Calculated properties

Within DD-r2SCAN, Zr on Y's site in cubic Y2O3 (Ia-3) (in its lowest form at each charge) (remark: not checked against measurements) is found to have a V_rel (q = +1, E_F = VBM) of -7.3 Å³, a relaxation volume in charge state +1 with the Fermi level at the conduction band minimum of -2.7 Å³, a (dE_f/dε_∥)_min over orientations, (001) biaxial strain, tension positive, q = +1, E_F = E_VBM of 68 meV/%, a largest (most positive) strain derivative of the formation energy among defect orientations, (001) biaxial tension, charge state +1, Fermi level at the valence band maximum of 74 meV/%, a strain derivative of the defect formation energy for uniaxial stress along [110] (tensile strain positive), charge state +1, E_F at the VBM, minimum over defect orientations of 14 meV/% and a max ∂E_form/∂ε for [110] uniaxial stress, tension positive, maximum taken over orientations, charge state q = +1, ε_F = VBM of 41 meV/%. Within rev-vdW-DF2//r2SCAN+rVV10, thiophene adsorbed on a free monolayer of MoS2 (adsorbed without dissociation, 0.72/nm²) (remark: not checked against measurements) is found to have an E_slab+ads − E_slab − E_ads,free of -0.45 eV. Within HSE06 ΔSCF on r2SCAN geometries, an O atom (neighbours In at 2.12 Å (which has 4 O), Ga at 2.12 Å (6 O), In at 2.13 Å (6 O), In at 2.42 Å (6 O); 2.21 Å from the defect) at an O vacancy (charge +2; the missing O was bonded to 3 In and 1 Ga; nearest metals In at 2.1 Å, Ga at 2.3 Å, In at 2.5 Å, In at 3.0 Å and Ga at 3.3 Å) in amorphous InGaZnO4 (a-InGaZnO4) (remark: not checked against measurements; a learned potential made the glass; includes a lasting rearrangement of the glass; without the cell's charged background, about 0.2 eV higher per unit of positive charge) is found to have an O 1s core-level shift (CLS) from the mean O binding energy in the pristine film of 0.06 eV. the reaction Ti(CH3CH(CH3)O)4* → Ti(CH3CH(CH3)O)3(CH3C(CH3)O)* + H* on Si-terminated C49-TiSi2(021) (axes a < c < b) was studied in r2SCAN+rVV10//rev-vdW-DF2 (remark: the same calculation in rev-vdW-DF2 missed its lab check), where its forward barrier E_a,fwd, referenced to the adsorbed reactant equals 1.24 eV and its saddle-point energy with respect to the gaseous reactant equals -0.89 eV. Within PBEsol, lanthanum-doped wurtzite Al0.75Sc0.25N (16.7% of cation sites) (single-domain (0001) epitaxial film, -1% biaxial strain, alloy modeled by one Al28Sc12La8N48 SQS) (remark: not checked against measurements) is found to have an elastic constant C11 of 210 GPa, an elastic constant C12 of 130 GPa, an elastic constant C13 of 116 GPa, an elastic constant C33 of 212 GPa and an elastic constant C44 of 55 GPa. Within r2SCAN+rVV10, free-standing 2H-MoTe2 monolayer containing Hf_Mo beside V_Te (remark: not checked against measurements) is found to have a formation energy when neutral (from hcp Hf, bcc Mo and solid Te) of 1.55 eV. Within B2GP-PLYP-D3(BJ)//ωB97X-D3(BJ), gaseous CoF2(NH2) (name: amidodifluorocobalt) (remark: not checked against measurements; a structure keeps a stray imaginary mode) is found to have an adiabatic electron affinity of 3.00 eV. Within PBEsol ΔSCF on r2SCAN+rVV10 geometries, a surface Mo atom (bonded to 10 Mo, and to Cl of the adsorbate; level with the adsorbate-free surface's top heavy atom; one of 3 alike) beside the adsorbed product of the step SiH2Cl2 → SiH2Cl* + Cl* on clean (110) surface of molybdenum (adsorbed at an areal density of 0.89/nm²) (remark: its lab check passed, but had no case like this; the product may have lower forms) is found to have a Mo 3d5/2 binding energy (referenced to the Fermi level, calibrated to one measured line) of 227.75 eV and a Mo 3d5/2 core-level shift with respect to the substrate line of -0.15 eV. CH3/Si(100)-(2×1)-Cl (one Cl bonded to each dimer atom) (adsorbed without dissociation, 0.85/nm²) was studied in HSE06-D3//r2SCAN+rVV10 (remark: not checked against measurements; a bond of the surface opens), where its E_slab+ads − E_slab − E_ads,free equals -0.87 eV. Within RPBE//rev-vdW-DF2, the reaction 6 Al(CH3)3(g) + 1/2 [ScI3]2(g) → Al3Sc(s) + 3 AlI(g) + 18 CH3(g) (remark: this method missed its lab check, putting depositions too far uphill) is found to have a reaction energy (electronic) of 34.34 eV, a free energy of reaction, ΔG_r, at 200 °C and a partial pressure of 1 bar for each gas of 23.46 eV, a free energy of reaction, ΔG_r, at 300 °C and a partial pressure of 1 bar for each gas of 21.54 eV and a free energy of reaction, ΔG_r, at 400 °C and a partial pressure of 1 bar for each gas of 19.64 eV. The band of the Al-O stretch of OH bonded to two Al (mixed with the motion of the slab's own bonds; one mode per cell) at the reacting site after the step O-H* + SiMe2(NMe2)2 → O-SiMe2(NMe2)* + HNMe2 on hydroxylated α-Al2O3(0001) surface with 15.3 bridging OH groups per nm² (simulation cell of 1.4 nm²) was studied in r2SCAN+rVV10 (remark: not checked against measurements; the product may have lower forms; less sure, as it couples to atoms that were held), where its infrared intensity per cell for polarization perpendicular to the surface equals 25 km/mol. Within PBEsol on r2SCAN geometries, dissolved Pt in NiSi (Pnma) (rich limits set by the pure elements or spontaneous vacancies, ignoring other compounds) (remark: the same calculation in r2SCAN missed its lab check; may not be converged with the cell's size; this route is in doubt) is found to have a Ni-rich equilibrium activation enthalpy of diffusion via V_Si, with its most stable site as the zero of energy of 2.43 eV and an activation energy for Si-vacancy-mediated diffusion at equilibrium under Si-rich conditions, referenced to the most stable site of 5.97 eV. boron-doped wurtzite Ga0.75Sc0.25N (2.08% of cation sites) (zero pressure, one Ga35Sc12BN48 SQS) was studied in r2SCAN+rVV10, where its average Born effective charge of Ga perpendicular to the c axis equals 2.68 e, its mean Z*_33 of Ga (3 ∥ c) equals 2.79 e, its average Born effective charge of Sc perpendicular to the c axis equals 3.04 e, its mean Z*_33 of Sc (3 ∥ c) equals 3.31 e, its average Born effective charge of B perpendicular to the c axis equals 2.58 e and its mean Z*_33 of B (3 ∥ c) equals 2.48 e. the aqueous oxidation of the Ge-H bond of Ge(SiH3)2(OH)-H (a cluster model of SiGe) by HO2⁻ (3 further explicit waters, etchant at 1 mol/L, multistep oxidation) was studied in LC-ωPBE-D3(BJ)/SMD//B3LYP-D4 (remark: this method missed its lab check; the change with temperature is unreliable; ωB97M-V's barriers for Ge and SiGe are far above those from measured etch rates), where its log10 of the reaction rate per bond in 1/s from the Eyring equation at 80 °C with 1 M etchant equals -9.6. the dissociative (e,2e) reaction of gas-phase InCl2(NiPr2) leading to neutral InCl2 and structurally rearranged NiPr2⁺ was studied in r2SCAN-D4//ωB97X-D3(BJ) (remark: not checked against measurements), where its thermochemical threshold at 0 K equals 7.40 eV. A molybdenum atom occupying a zirconium lattice site in monoclinic ZrO2 (P21/c, monoclinic) (M_tot = 1 μ_B at q = +1, M_tot = 2 μ_B at q = 0) was studied in r2SCAN (remark: the host also self-traps holes; from an extrapolated curve; such barriers missed their lab check, and real ones can be far lower), where its height of the crossing point above the initial-state minimum in the configuration coordinate diagram, hole capture at q = 0 equals 0.54 eV.